Simulation summary

Calculations on the gas-phase reaction VMe4 → VMe3 + Me with a collision-limit estimate on ωB97M(2)//PBE0-D3(BJ) (remark: not checked against measurements) yield a log₁₀ of the upper-bound high-pressure-limit rate coefficient in s⁻¹ at 200 °C of -7.2, a log₁₀ of the upper-bound high-pressure-limit rate coefficient in s⁻¹ at 300 °C of -2.8 and a log₁₀ of the upper-bound high-pressure-limit rate coefficient in s⁻¹ at 400 °C of 0.3. Calculations on the Σ3 (331)/(5 5 11)[1-10] asymmetric tilt grain boundary in fcc Ir with PBEsol + SOC + Landauer transport (remark: the same calculation in r2SCAN missed its lab check) yield an area-specific resistance of 0.293 fΩ m², a R̄ (incident from (331) grain) of 35.6 %, a R̄ (incident from (5 5 11) grain) of 36.1 % and a Landauer conductance per unit cross-sectional area of 1.222 ×10¹⁵ S/m². Calculations on an In atom (bonded to 4 O; 2.60 Å from the defect) at interstitial H (charge +1; as a hydroxyl; nearest metals In at 2.6 Å, In at 2.8 Å, In at 2.8 Å, In at 3.0 Å and Ga at 3.1 Å) in amorphous indium gallium zinc oxide with an atomic ratio of In:Ga:Zn = 2:1:1 with HSE06 on r2SCAN geometries (remark: such values missed their lab check, which had only other elements; a learned potential made the glass) yield a ¹¹⁵In quadrupole coupling C_Q (eQV_zz/h) of 199 MHz. Calculations on the etch step CH2F2(g) → CH2F (on 1 O and 1 Ti) + F (on 1 Ti) (CH2F2 breaking its C-F bond) on adsorbate-free rutile-type TiO2(110) (1.15 nm² cell) with ωB97M-V//r2SCAN+rVV10 (remark: not checked against measurements; sensitive to the slab's thickness) yield an energy barrier from the adsorbed state of 1.68 eV, a transition state energy with respect to the separated reactants of 0.87 eV, an Eb,rev of 2.90 eV and an overall barrier (largest rise from any state to a later one) of 1.68 eV. Calculations on gaseous WOCl4(SMe2) (name: tetrachloro(dimethyl sulfide)oxotungsten) with r2SCAN-D4//ωB97X-D3(BJ) (remark: not checked against measurements; DFT may falsely share the charge between the ion's pieces) yield an AIE (cation is a loosely bound fragment complex) of 8.48 eV. With RPBE, we obtain for a Ni self-interstitial (Ni_i) in orthorhombic Al3Ni in Pnma (remark: the same calculation in r2SCAN missed its lab check on diffusion in compounds) an energy barrier for migration in the a direction, Em of 1.24 eV, a diffusion activation energy Q along the a axis, defect formation plus migration, stoichiometric composition at 300 °C of 2.33 eV, a b-axis migration barrier of 0.73 eV, a Qb (formation plus migration), stoichiometric composition at 300 °C of 1.82 eV, a migration barrier along c of 1.24 eV and an Ea of diffusion along [001], formation energy included, stoichiometric material at 300 °C of 2.33 eV. With r2SCAN+rVV10//rev-vdW-DF2, we obtain for the reaction AlCl3I* → AlCl3* + I* on Al-terminated θ-CuAl2(001) (remark: this method puts whole depositions too far uphill) a reaction energy for separately adsorbed reactants and products of -0.23 eV. With optB88-vdW//rev-vdW-DF2, we obtain for MoCl5 adsorbed on Zn-precovered Mo(110) with 14.3 Zn atoms per nm² (1.12 nm² cell) (remark: the same calculation in rev-vdW-DF2 missed its lab check on clean surfaces) a ΔE_ads (negative for stable adsorption) of -2.88 eV.